DFT results

When rocksalt LaAs (under biaxial strain of -2.4% in the (001) plane) is calculated with DFT-PBEsol (remark: doubtful), the density of states within about 0.2 eV of the Fermi level is 0.118 states/eV per atom.
When ScNbCS in R3m (-1.6% uniaxial strain along [0001]) is calculated with DFT-PBEsol, the density of states within about 0.2 eV of the Fermi level is 0.298 states/eV per atom, the mean Fermi velocity is 3.422 10⁵ m/s, the energy relative to the unstrained cell is 2.956 meV/atom and the uniaxial stress, positive in tension is -3.736 GPa.
We ran DFT (LDA) on Hg2STe in R3m (+1.5% uniaxial strain along [11-20]) and found that its density of states within about 0.2 eV of the Fermi level is 0.071 states/eV per atom, its energy relative to the unstrained cell is 0.718 meV/atom and its uniaxial stress, positive in tension is 0.602 GPa.
We ran DFT-PBE on a two-dimensional structure of VSn2S6 (isotropic in-plane strain of -1%) (remark: doubtful) and found that its density of states within about 0.2 eV of the Fermi level is 0.425 states/eV per atom, its energy relative to the unstrained cell is 1.905 meV/atom and its mean in-plane stress, positive in tension is -0.867 N/m.
When Ni4N in P-43m (+2% biaxial strain in the (001) plane) is calculated with LAK, the density of states within about 0.2 eV of the Fermi level is 0.829 states/eV per atom.
We ran rev-vdW-DF2 on TaPtAs2Br2 in Pm (+0.5% uniaxial strain along [010]) and found that its density of states within about 0.2 eV of the Fermi level is 0.379 states/eV per atom.
We ran DFT-PBE on V in Im-3m (+1.5% biaxial strain in the (110) plane) and found that its density of states within about 0.2 eV of the Fermi level is 1.721 states/eV per atom, its mean Fermi velocity is 4.015 10⁵ m/s, its energy relative to the unstrained cell is 2.955 meV/atom and its mean in-plane stress, positive in tension is 2.030 GPa.
We ran DFT-PBEsol on CoNi2CuAl4 in Pmmm, #47 (+0.75% strain applied along the [001] axis) and found that its density of states within about 0.2 eV of the Fermi level is 0.465 states/eV per atom.
When ordered Zr0.5Ti0.5N in P4/mmm, #123 is calculated with LAK, the density of states within about 0.2 eV of the Fermi level is 0.427 states/eV per atom and the mean Fermi velocity is 7.227 10⁵ m/s.
We ran DFT-PBEsol on CuInI4 in R-3m and found that its density of states within about 0.2 eV of the Fermi level is 0.935 states/eV per atom.
When Zr3CN in R-3 (-1.6% uniaxial strain along [0001]) is calculated with DFT-r2SCAN, the density of states within about 0.2 eV of the Fermi level is 0.709 states/eV per atom, the energy relative to the unstrained cell is 3.610 meV/atom and the uniaxial stress, positive in tension is -4.827 GPa.
We ran DFT-PBE on CoCuGa2 in Pmn21, #31 and found that its density of states within about 0.2 eV of the Fermi level is 0.514 states/eV per atom.
When alpha-Mg is calculated with DFT-PBEsol, the density of states within about 0.2 eV of the Fermi level is 0.436 states/eV per atom and the melting point is 938.5 K. In the lab, it shows a melting point of 650 °C (hcp).
When TiNbO4 in Cmmm, #65 is calculated with DFT-PBE, the density of states within about 0.2 eV of the Fermi level is 0.572 states/eV per atom.
We ran DFT-PBEsol on KCu4As2 in R-3m, #166 (under biaxial strain of +3% in the (0001) plane) and found that its density of states within about 0.2 eV of the Fermi level is 0.331 states/eV per atom.
We ran DFT-PBEsol on GeBiGaS4 in I-4m2, #119 (under 1.5 GPa) and found that its density of states within about 0.2 eV of the Fermi level is 0.162 states/eV per atom.